First-principles data

compound, space group, system, method, remark, result
4H-SiC, P63mc, "K on C's site, 4H polytype, hexagonal (h) C site, charge +1, 2 unpaired electrons, no free-carrier scattering, 1e20 defects/cm³", PBEsol (partly with r²SCAN force constants) + T-matrix and Boltzmann transport, "the same calculation in r2SCAN missed its lab check on dopants that give free carriers; the defect's scattering is probably a little low; leaves out scattering by the defect's spin or reorientation; from a small supercell, whose images affect the defect strongly; sensitive to a small gap between the defect's levels", lattice thermal conductivity at 300 K (perpendicular to c) 148 W/(m K); lattice thermal conductivity at 300 K (along c) 132 W/(m K)
m-ZrO₂, -, "complex formed by zirconium-site niobium and oxygen-site chlorine (Nb_Zr–Cl_O), charge -1, spin 1/2, on the O site with 3 Zr at a mean 2.09 Å, about C1 symmetry, nucleus: Cl with 1 Nb at 2.39 Å, 2 Zr at 2.45 to 2.61 Å and 3 O at 2.64 to 2.72 Å, part of the defect, 2.39 Å from the atom with the most spin", DD-PBE0 on HSE06 geometries, the isotropic part lacks core polarization, isotropic ³⁵Cl hyperfine coupling a -0.51 MHz; axial ³⁵Cl hyperfine coupling b (A∥ = a + 2b) -1.02 MHz
amorphous-phase Zn₂SiO₄, -, "reaction Si-O + H2 → Si-H + H-O of one molecule with one Si-O bond, at one 1.62 Å bond of the attacked SiO4 unit, selected for low transition-state energy, the leaving O bound to 1 Si and 2 Zn at 120° and 141° from the bond", r²SCAN+rVV10, "barely checked against measurements; a learned potential made the glass; other bonds change too; probably about 0.2 eV too low, to judge by coupled cluster on molecules; the search is unsure in glasses with a metal; reducing the cations instead may be far more favourable; the attacked bond doesn't fully break", transition-state energy (relative to the free gas and the empty glass) 1.39 eV; activation barrier (from the molecule's lowest state beside the bond) 0.97 eV
(0001) face of beta-Si₃N₄ carrying 6.0 NH₂ sites and 6.0 NH sites per nm², -, "band of the antisymmetric deformation of CH3 bonded to N (mixed with the antisymmetric deformation of CH3 bonded to C; 4 modes per cell) at the reacting site after the step N-H* + Mo(NtBu)2(NMe2)2 → N-Mo(NtBu)2(NMe2)* + HNMe2, 1.5 nm² per periodic cell", PBEsol, "not checked against measurements; the product may have lower forms; rough, from few k-points", "infrared intensity (per cell, summed over both in-plane directions) 24 km/mol"